First-principles data

Task: estimate the r²SCAN result for (010) cleavage of TiSi (titanium monosilicide) (space group Pnma, #62) (FeB structure type (axes b < c < a), 1.82 Å gap between the cut planes, mixed Ti/Si termination on both surfaces).
Answer: cleavage stress σ at an opening of 0.15 Å (unrelaxed) 17.1 GPa, cleavage stress σ at an opening of 0.3 Å (unrelaxed) 27.5 GPa, cleavage stress σ at an opening of 0.45 Å (unrelaxed) 32.6 GPa, cleavage stress σ at an opening of 0.6 Å (unrelaxed) 33.7 GPa, cleavage stress σ at an opening of 0.8 Å (unrelaxed) 30.5 GPa and cleavage stress σ at an opening of 1.05 Å (unrelaxed) 23.1 GPa

Q: What does r2SCAN+rVV10 give for (010) cleavage of P (phosphorus) (space group Cmce, #64) (A17-type lattice (a < c < b), cut across a 3.22 Å gap between atomic planes)?
A: The cleavage stress σ at an opening of 0.15 Å (unrelaxed) is 1.09 GPa, the cleavage stress σ at an opening of 0.3 Å (unrelaxed) is 1.72 GPa, the cleavage stress σ at an opening of 0.45 Å (unrelaxed) is 2.07 GPa, the cleavage stress σ at an opening of 0.6 Å (unrelaxed) is 2.19 GPa, the cleavage stress σ at an opening of 0.64 Å (unrelaxed) is 2.20 GPa and the cleavage stress σ at an opening of 0.8 Å (unrelaxed) is 2.14 GPa.

Task: estimate the r²SCAN result for cleavage on the (10-10) plane of Y (space group P63/mmc) (cut between atomic planes 2.13 Å apart) (remark: a lower, probably false magnetic state was set aside).
Answer: cleavage stress σ at an opening of 1.4 Å (unrelaxed) 8.52 GPa, cleavage stress σ at an opening of 1.9 Å (unrelaxed) 6.65 GPa, cleavage stress σ at an opening of 2.6 Å (unrelaxed) 3.99 GPa and cleavage stress σ at an opening of 3.6 Å (unrelaxed) 1.54 GPa

Q: What does PBEsol give for cleavage through a sheet of Hf on Co sites in the (0001) plane of Co (space group P63/mmc) (4.78 Hf per nm² or 1 per 4 primitive cells of the plane, neutral cell, cut between atomic planes 1.98 Å apart)?
A: The cleavage stress σ at an opening of 2.2 Å (unrelaxed) is 6.44 GPa.

Task: estimate the r²SCAN result for (0001) cleavage of MoSi₂ (molybdenum disilicide) (space group P6₂22, #180) (C40 phase, cleavage at an interlayer spacing of 2.19 Å, mixed Mo/Si termination on both faces) (remark: treated as a metal, though r2SCAN gives it a small gap).
Answer: cleavage stress σ at an opening of 0.15 Å (unrelaxed) 21.0 GPa, cleavage stress σ at an opening of 0.3 Å (unrelaxed) 31.8 GPa, cleavage stress σ at an opening of 0.45 Å (unrelaxed) 35.4 GPa, cleavage stress σ at an opening of 0.5 Å (unrelaxed) 35.6 GPa, cleavage stress σ at an opening of 0.6 Å (unrelaxed) 34.9 GPa and cleavage stress σ at an opening of 0.8 Å (unrelaxed) 31.2 GPa

Task: estimate the r²SCAN result for (001) cleavage of TiGe₂ (titanium digermanide) (space group Fddd, #70) (C54 phase, b < a < c, cleaved at the 2.19 Å interlayer spacing, both surfaces terminated by Ti and Ge).
Answer: cleavage stress σ at an opening of 1.4 Å (unrelaxed) 10.5 GPa, cleavage stress σ at an opening of 1.9 Å (unrelaxed) 4.41 GPa, cleavage stress σ at an opening of 2.6 Å (unrelaxed) 2.01 GPa and cleavage stress σ at an opening of 3.6 Å (unrelaxed) 0.46 GPa

Task: estimate the r²SCAN result for brittle cleavage along a (100) sheet of Cr solutes occupying Ti lattice sites in TiN (titanium mononitride) (space group Fm3̄m, #225) (Cr at 2.79 atoms per nm² = 1 per 4 primitive cells of the plane, no net charge, fracture between atomic planes spaced 2.12 Å, Ti+N-terminated on both sides).
Answer: cleavage stress σ at an opening of 0.25 Å (unrelaxed) 29.6 GPa, cleavage stress σ at an opening of 0.37 Å (unrelaxed) 31.7 GPa, cleavage stress σ at an opening of 0.45 Å (unrelaxed) 31.3 GPa, cleavage stress σ at an opening of 0.65 Å (unrelaxed) 26.1 GPa, cleavage stress σ at an opening of 0.9 Å (unrelaxed) 17.9 GPa and cleavage stress σ at an opening of 1.4 Å (unrelaxed) 7.62 GPa

Task: estimate the r²SCAN result for brittle cleavage along a (100) sheet of Zn solutes occupying Cu lattice sites in Cu (copper) (space group Fm3̄m, #225) (zinc sheet concentration 3.92/nm², equivalent to 1 in every 4 primitive planar cells, neutral supercell, split at an interlayer distance of 1.79 Å).
Answer: cleavage stress σ at an opening of 2.2 Å (unrelaxed) 4.70 GPa

Q: What does r²SCAN give for cleavage on the (111) plane of Pt3Ti (space group Pm-3m) (L12 structure, cut between atomic planes 2.26 Å apart, with Pt and Ti outermost on both sides)?
A: The cleavage stress σ at an opening of 1.05 Å (unrelaxed) is 21.3 GPa, the cleavage stress σ at an opening of 1.4 Å (unrelaxed) is 12.9 GPa, the cleavage stress σ at an opening of 1.9 Å (unrelaxed) is 5.57 GPa, the cleavage stress σ at an opening of 2.6 Å (unrelaxed) is 1.92 GPa and the cleavage stress σ at an opening of 3.6 Å (unrelaxed) is 0.41 GPa.

Task: estimate the r²SCAN result for (211) cleavage of SrO (strontia) (space group Fm3̄m, #225) (separated between two adjacent mixed Sr–O layers, originally 1.05 Å apart).
Answer: cleavage stress σ at an opening of 0.15 Å (unrelaxed) 8.83 GPa, cleavage stress σ at an opening of 0.3 Å (unrelaxed) 15.0 GPa, cleavage stress σ at an opening of 0.45 Å (unrelaxed) 19.2 GPa, cleavage stress σ at an opening of 0.6 Å (unrelaxed) 21.6 GPa, cleavage stress σ at an opening of 0.8 Å (unrelaxed) 23.0 GPa and cleavage stress σ at an opening of 0.87 Å (unrelaxed) 23.1 GPa

Q: What does r²SCAN give for brittle cleavage along a (100) sheet of Pb solutes occupying Mo lattice sites in Mo (molybdenum) (space group Im3̄m, #229) (lead sheet concentration 2.52/nm², equivalent to 1 in every 4 primitive planar cells, neutral supercell, split at an interlayer distance of 1.58 Å) (remark: r2SCAN probably overstates the clean faces' magnetism)?
A: The cleavage stress σ at an opening of 0.25 Å (unrelaxed) is 25.4 GPa, the cleavage stress σ at an opening of 0.45 Å (unrelaxed) is 33.0 GPa, the cleavage stress σ at an opening of 0.65 Å (unrelaxed) is 34.8 GPa, the cleavage stress σ at an opening of 0.9 Å (unrelaxed) is 32.4 GPa and the cleavage stress σ at an opening of 1.4 Å (unrelaxed) is 22.8 GPa.

Q: What does r²SCAN give for (101̄0) cleavage of Ti₂AlC (space group P6₃/mmc, #194) (MAX-phase structure, a corrugated cut whose sides interlock by 0.88 Å, with Al outermost on both sides) (remark: r2SCAN probably overstates the clean faces' magnetism; this cut was chosen for its relaxed work, and a flat one may break fewer bonds)?
A: The cleavage stress σ at an opening of 1.05 Å (unrelaxed) is 23.5 GPa, the cleavage stress σ at an opening of 1.4 Å (unrelaxed) is 15.6 GPa, the cleavage stress σ at an opening of 1.9 Å (unrelaxed) is 6.92 GPa, the cleavage stress σ at an opening of 2.6 Å (unrelaxed) is 2.48 GPa and the cleavage stress σ at an opening of 3.6 Å (unrelaxed) is 1.02 GPa.

Q: What does r²SCAN give for (011̄1) cleavage of Al₂O₃ (aluminum oxide) (space group R3̄c, #167) (corundum-type structure, a corrugated cut whose sides interlock by 0.44 Å, with O outermost on both sides) (remark: this cut was chosen for its relaxed work, and a flat one may break fewer bonds)?
A: The cleavage stress σ at an opening of 0.15 Å (unrelaxed) is 31.0 GPa, the cleavage stress σ at an opening of 0.3 Å (unrelaxed) is 45.1 GPa, the cleavage stress σ at an opening of 0.45 Å (unrelaxed) is 49.4 GPa, the cleavage stress σ at an opening of 0.6 Å (unrelaxed) is 48.1 GPa, the cleavage stress σ at an opening of 0.8 Å (unrelaxed) is 42.2 GPa and the cleavage stress σ at an opening of 1.05 Å (unrelaxed) is 32.9 GPa.

Q: What does r²SCAN give for brittle cleavage along a (101̄0) sheet of Cr solutes occupying Ta lattice sites in TaN (tantalum mononitride) (space group P6̄m2, #187) (WC-type, Cr at 2.95 atoms/nm² (1 per 4 primitive cells of the plane), neutral cell, cleavage between planes 1.70 Å apart, N outermost on one fracture face and Ta on the other) (remark: r2SCAN probably overstates the clean faces' magnetism)?
A: The cleavage stress σ at an opening of 0.25 Å (unrelaxed) is 40.2 GPa, the cleavage stress σ at an opening of 0.45 Å (unrelaxed) is 50.0 GPa, the cleavage stress σ at an opening of 0.52 Å (unrelaxed) is 50.7 GPa, the cleavage stress σ at an opening of 0.65 Å (unrelaxed) is 49.4 GPa, the cleavage stress σ at an opening of 0.9 Å (unrelaxed) is 41.6 GPa and the cleavage stress σ at an opening of 1.4 Å (unrelaxed) is 11.6 GPa.